Simulation summary

Compound & Symmetry & Case & Functional & Remark & Result & expt. \\
\hline
K2TlBi & Fm-3m & - & r2SCAN+rVV10 & - & atomic volume 35.4 Å^3/atom & - \\
Sc$_2$Se$_2$S & R$\bar{3}$m, #166 & temperature: 300 & Boltzmann equation in r2SCAN+rVV10 & - & lattice thermal conductivity (κ$_{xx}$ + κ$_{yy}$ + κ$_{zz}$)/3 at 300 K (r2SCAN, BTE) 5.46 W/(m K); minimum over directions of the lattice thermal conductivity κ$_l$ at 300 K from r2SCAN Boltzmann transport 1.20 W/(m K); κ$_L$,max/κ$_L$,min (r2SCAN+vdW, 300 K) 6.3; r2SCAN+vdW average phonon linewidth-to-frequency ratio at 300 K 1.6 %; off-diagonal share of the lattice thermal conductivity at 300 K from r2SCAN Boltzmann transport 2.00 % & - \\
Th2Te5 & Cmcm & (010) surface & r2SCAN+D4 & - & surface energy γ 0.15 J/m² & - \\
HgAl$_3$BiSb$_2$Te & Pmm2, #25 & - & r2SCANh & - & calculated E$_g$ (direct) 0.41 eV; crystal density 5.68 g/cm³; energy relative to the most stable decomposition products 72 meV per atom & - \\
Sc2SbTe & P63/mmc & - & r2SCAN+rVV10 & - & atomic volume 25.2 Å^3/atom & - \\
GaGeSe & P63mc & (10-10) surface & r2SCAN+D4 & - & surface energy γ 0.84 J/m² & - \\
cubic SnP & - & - & r²SCAN & - & crystal density 5.80 g/cm³; energy relative to the most stable decomposition products 56 meV per atom; density of states at the Fermi level 0.30 per eV per atom & density = 5.86 g/cm³ (NaCl type, high-pressure phase quenched to ambient, powder X-ray diffraction) \\
YTa$_2$NbO$_6$ & Cm, #8 & - & r²SCAN & - & atomic volume 12.8 Å^3/atom & - \\
VB2O4 & Cc & - & r2SCAN+U & - & shear modulus μ 92 GPa; modulus of elasticity 233 GPa & - \\
CaPb$_2$WO$_6$ & Pa$\bar{3}$, #205 & - & r²SCAN & - & calculated E$_g$ (direct) 2.79 eV & - \\
TlCu3In6SiTe13 & R3 & (11-20) surface & r2SCAN+rVV10 & may be polar & surface energy γ 0.44 J/m² & - \\
Sc$_5$As$_3$Te$_2$(10$\bar{1}$1) slab & R$\bar{3}$m, #166 & - & r²SCAN & - & surface energy γ 1.00 J/m² & - \\
CdInPS & P3m1, #156 & - & r²SCAN & - & bulk modulus B$_0$ 64 GPa & - \\
Hg$_5$S$_4$O$_{14}$ & C2, #5 & - & the Bethe-Salpeter equation (on r2SCAN's bands) & - & lowest singlet exciton binding energy from the Bethe–Salpeter equation 0.542 eV; exciton singlet–triplet splitting 417.0 meV; first bright exciton's oscillator strength in its most strongly absorbed polarisation 7.0 per nm³; first bright exciton's total oscillator strength 2.32 per nm³; energy difference ΔE between the first non-dark singlet state and the lowest singlet state 0.000 meV; energy separation from S$_1$ to the first bright excitonic state 0.000 meV & - \\
TlBaPbBiAsF$_5$ & Pmn2$_1$, #31 & - & rev-vdW-DF2 & - & crystal density 6.96 g/cm³; energy relative to the most stable decomposition products 29 meV per atom & - \\
K3SbSe3 & P213 & - & r2SCAN+rVV10 & - & magnetic moment per atom 0.00 μ_B/atom & - \\
TaMo & P4/nmm & (102) surface & r²SCAN & - & surface energy γ 2.88 J/m² & - \\
Sc$_3$HfRh$_4$SbTe$_3$ & P$\bar{4}$2m, #111 & - & r2SCAN+rVV10 & - & crystal density 8.33 g/cm³; energy relative to the most stable decomposition products 17 meV per atom; cohesion energy 5.54 eV/atom & - \\
GaAlGeSiAs$_2$ & P3m1, #156 & - & r2SCAN+rVV10 & - & bulk modulus B$_0$ 78 GPa & - \\
Mg3Ta3W2Au4 & P4/mmm & pair: Ta W & PET-MAD, in a cluster expansion on structures that the potential relaxed and DFT didn't & - & critical temperature for disordering predicted by a machine-learned interatomic potential's cluster expansion 2020 K; antisite fraction at 1000 K from an MLIP-based cluster expansion 7.9 %; energy of ordering from the cluster expansion of a machine-learned force field 60 meV per atom & - \\
Bi4MoTeO12 & P21 & - & r2SCAN, an upper bound & - & stabilisation energy of the polar phase relative to the non-polar reference 3.1 meV per atom; ferroelectric switching barrier 3.1 meV per atom & - \\
Ti$_2$Nb$_3$Co$_4$CuSi$_5$ & I$\bar{4}$m2, #119 & - & r²SCAN & - & bulk modulus B$_0$ 186 GPa & - \\
AgZn$_2$InSe$_4$ & I$\bar{4}$2m, #121 & carriers: electrons & a thermal average over PBEsol's bands (fitted to HSE06's) & - & electron conductivity effective mass (HSE06) 0.128 mₑ & - \\
DyNi₄Cd & #216 & - & r²SCAN & - & principal plasma energy ratio ħω_p,mid/ħω_p,max 1; solar absorptance α$_s$ (flat surface) 38 %; daylight transmittance at a film thickness of 10 nm 29 %; −ε$_1$/ε$_2$ at 633 nm 0.61; reflectance (633 nm) 67 %; reflectivity difference ΔR between polarisations at λ = 633 nm 0 points & - \\